Calculated properties

| crystal | case | method | remark | lg(k_rev/s⁻¹), T = 400 °C | log10 γ (γ = reaction probability per collision) at 400 °C |
|---|---|---|---|---|---|
| bare W(110) surface | reaction [C4H10N]* + MoCl5 → Cl* + [C4H10N]MoCl4* at a full inhibitor layer of butylamine (bound by BuNH2 → C4H10N* + ½ H2; 6.1 per nm²), less one molecule per cell,, at a gas pressure of 10 Pa, in a 1.48 nm² simulation cell | transition-state theory on r2SCAN+rVV10 | not checked against measurements; from a constrained structure, not a true saddle; the rate leaves out the wait in a deeper state, so may be far too fast; the top may be a constrained point on the way into the layer; with estimated vibrations | -3.0 | 0.0 |